Simulation summary

tetragonal TaO2(110)/α-Pt2Si(101) interface by r²SCAN+rVV10 -> work of separation 1.58 J/m², shortest distance across 2.11 Å, contact potential -1.68 eV
β-Mg2Si(110)/tetragonal CuAlS2(110) interface, lattice match 2 by r²SCAN+rVV10 -> work of separation 0.799 J/m², shortest distance across 2.30 Å, interface dipole -1.17 eV
orthorhombic Nb5B6(010)/fcc Au(100) interface by r²SCAN+rVV10 -> work of separation 3.73 J/m², shortest distance across 2.55 Å, contact potential -1.21 eV
C2/c Lu2SiO5(10-1) on P-4m2 InGaSb2(001) [zincblende (100)] by r²SCAN+rVV10 -> work of separation 0.733 J/m², shortest distance across 2.28 Å, interface dipole -0.457 eV
P63/mmc Mo2GaC(0001) on Immm K2PtS2(011) by r²SCAN+rVV10 (remark: this method failed a lab check: work of separation) -> work of separation 1.29 J/m²
F-43m CdSe(100) on R-3m LiRhO2(10-14) by r²SCAN+rVV10 -> work of separation 1.08 J/m², shortest distance across 2.34 Å, interface dipole 0.280 eV
Mo(110) on ZnTiO3(10−14) by r²SCAN+rVV10 (remark: this method failed a lab check: a work of adhesion's change between two substrates) -> work of separation 2.24 J/m², work of adhesion (at most twice the metal's surface energy) 2.24 J/m², contact angle 110 degrees
hexagonal YGa2(0001)/rhombohedral CdCN2(01-12) interface by r²SCAN+rVV10 (remark: this method failed a lab check: work of separation) -> work of separation 2.44 J/m²